According to r2SCAN+rVV10 with HSE06 band edges, Fm-3m Pd(111) on P63/mmc MoS2(0001) (remark: this method failed a lab check: a barrier's change between two metals on one substrate) has a φBn of 0.841 eV and a φBp of 0.606 eV. When Pd on MoS2 is measured, the Schottky barrier for electrons is 0.23 eV (3 nm thick flake, transistor transfer characteristics) and the Schottky barrier for holes is 0.95 eV (3 nm thick flake, FET transfer characteristics).
At the r2SCAN+rVV10 with HSE06 band edges level, K-terminated KMgF₃(001) covered by Au(111) shows a φBn of 6.09 eV.
At the r2SCAN+rVV10 with HSE06 band edges level, P-3m1 PtTe2(0001) on C2/c LaNbO4(22-1) (remark: this method failed a lab check: a barrier's change between two metals on one substrate) shows a φBn of 1.99 eV and a φBp of 3.27 eV.
According to r2SCAN+rVV10 with HSE06 band edges, monolayer PdSe2 on Ti(10-11) (remark: the sheet didn't stay whole; this method failed a lab check: a barrier's change between two contacts, against spectra) has a φBn of 1.16 eV and a φBp of 1.08 eV.
At the r2SCAN+rVV10 with HSE06 band edges level, Cu₃TaS₄(110) covered by Au(111) (remark: this method failed a lab check: a barrier's change between two metals on one substrate) shows a φBn of 1.79 eV and a φBp of 1.06 eV.
According to r2SCAN+rVV10 with HSE06 band edges, Si₂N₂O(110) covered by VIr₃(111) (remark: this method failed a lab check: a barrier's change between two metals on one substrate) has a φBn of 4.01 eV and a φBp of 2.64 eV.
At the r2SCAN+rVV10 with HSE06 band edges level, monolayer α-In2Se3 (octahedral In down) on Ca2N (remark: the sheet didn't stay whole; this method failed a lab check: a barrier's change between two contacts, against spectra) shows a φBn of -0.193 eV and a φBp of 1.73 eV.
According to r2SCAN+rVV10 with HSE06 band edges, WS₂(0001) covered by Pd(111) (remark: this method failed a lab check: a barrier's change between two metals on one substrate) has a φBn of 0.936 eV and a φBp of 0.568 eV.
At the r2SCAN+rVV10 with HSE06 band edges level, Ba₂SnO₄(001) covered by Ru₄Si₃(001) (remark: this method failed a lab check: a barrier's change between two metals on one substrate) shows a φBn of 0.818 eV and a φBp of 3.60 eV.
According to r2SCAN+rVV10 with HSE06 band edges, Ba₃GeO(010) covered by Ta(100) (remark: this method failed a lab check: a barrier's change between two metals on one substrate) has a φBn of 0.488 eV and a φBp of 0.0924 eV.
According to r2SCAN+rVV10 with HSE06 band edges, BaO-terminated BaZrO₃(001) covered by V(110) has a φBn of 0.516 eV.
At the r2SCAN+rVV10 with HSE06 band edges level, a PtTe₂ contact to 1L α-In₂Se₃ (tetrahedral In down) (remark: this method failed a lab check: a barrier's change between two contacts, against spectra) shows a φBn of 0.340 eV and a φBp of 1.20 eV.
According to r2SCAN+rVV10 with HSE06 band edges, Au(111) on Sb2O3(100) (valentinite structure) has a φBn of 1.33 eV.
At the r2SCAN+rVV10 with HSE06 band edges level, GeAsSe(001) covered by Cu(100) (remark: this method failed a lab check: a barrier's change between two metals on one substrate) shows a φBn of 0.908 eV and a φBp of 1.37 eV.
At the r2SCAN with HSE06 band edges level, Zr₅Si₃ on top of InP(100) (remark: this method failed a lab check: a barrier's change between two contacts on one III–V crystal; this method failed a lab check: a barrier's change between two nitrides or other such compounds on Si or Ge) shows a φBn of 0.335 eV and a φBp of 1.00 eV.
According to r2SCAN+rVV10 with HSE06 band edges, Sc₂Si₂O₇(110) covered by Nb₂GaC(0001) (remark: this method failed a lab check: a barrier's change between two metals on one substrate) has a φBn of 1.10 eV and a φBp of 5.29 eV.
At the r2SCAN with HSE06 band edges level, HfSi2 on InGaP2(110) (remark: this method failed a lab check: a barrier's change between two contacts on one III–V crystal; this method failed a lab check: a barrier's change between two nitrides or other such compounds on Si or Ge) shows a φBn of 0.444 eV and a φBp of 1.29 eV.
At the r2SCAN+rVV10 with HSE06 band edges level, cubic HfO₂(111) covered by Ti₂AlC(0001) (remark: this method failed a lab check: a barrier's change between two metals on one substrate) shows a φBn of 1.14 eV and a φBp of 4.30 eV.
According to r2SCAN+rVV10 with HSE06 band edges, P63/mmc C(0001) on P-1 Mg2V2O7(001) (remark: this method failed a lab check: a barrier's change between two metals on one substrate) has a φBn of 0.622 eV and a φBp of 3.60 eV.
At the r2SCAN+rVV10 with HSE06 band edges level, Pnma NiGe(001) on I-42m Cu2CdSnS4(001) (remark: this method failed a lab check: a barrier's change between two metals on one substrate) shows a φBn of 0.206 eV and a φBp of 0.864 eV.
At the r2SCAN+rVV10 with HSE06 band edges level, CuGaTe₂(110) covered by LaS(100) (remark: this method failed a lab check: a barrier's change between two metals on one substrate) shows a φBn of 0.529 eV and a φBp of 0.671 eV.
According to r2SCAN+rVV10 with HSE06 band edges, CaF₂(110) covered by LuIr₂(110) (remark: this method failed a lab check: a barrier's change between two metals on one substrate) has a φBn of 2.20 eV and a φBp of 7.29 eV.
According to r2SCAN with HSE06 band edges, V₃Si on top of Si(111), with segregated S (remark: this method failed a lab check: a barrier's change on adding atoms) has a φBn of 0.637 eV and a φBp of 0.482 eV.
According to r2SCAN+rVV10 with HSE06 band edges, ZnSiN₂(100) covered by V(110) (remark: this method failed a lab check: a barrier's change between two metals on one substrate) has a φBn of 1.88 eV and a φBp of 3.00 eV.
At the r2SCAN+rVV10 with HSE06 band edges level, BP(100) covered by MoC(101̄0) (remark: this method failed a lab check: a barrier's change between two metals on one substrate) shows a φBn of 1.42 eV and a φBp of 0.526 eV.
At the r2SCAN+rVV10 with HSE06 band edges level, Pm-3m SmRh(100) on Fm-3m KH(100) (remark: this method failed a lab check: a barrier's change between two metals on one substrate; 4f levels left out) shows a φBn of 0.420 eV and a φBp of 4.09 eV.
According to r2SCAN with HSE06 band edges, Pd on BeTe(001) (remark: this method failed a lab check: a barrier's change between two contacts on one III–V crystal; this method failed a lab check: a barrier's change between two nitrides or other such compounds on Si or Ge) has a φBn of 1.95 eV and a φBp of 0.459 eV.
At the r2SCAN+rVV10 with HSE06 band edges level, ZnTe(110) covered by Mo₂GaC(101̄0) (remark: this method failed a lab check: a barrier's change between two metals on one substrate) shows a φBn of 0.984 eV and a φBp of 1.05 eV.
According to r2SCAN+rVV10 with HSE06 band edges, monolayer WS2 on NbN(100) (remark: this method failed a lab check: a barrier's change between two contacts, against spectra) has a φBn of 0.251 eV and a φBp of 1.82 eV.
At the r2SCAN+rVV10 with HSE06 band edges level, K₂S(111) covered by Ti₆O(101̄0), lattice match 2 (remark: this method failed a lab check: a barrier's change between two metals on one substrate) shows a φBn of -0.154 eV and a φBp of 3.51 eV.
According to r2SCAN+rVV10 with HSE06 band edges, brookite-type TiO₂(110) covered by Sn(100) has a φBn of 0.376 eV.
At the r2SCAN+rVV10 with HSE06 band edges level, BeO(0001)B covered by HfIr₃(111), lattice match 2 (remark: this method failed a lab check: a barrier's change between two metals on one substrate) shows a φBn of 4.79 eV and a φBp of 4.80 eV.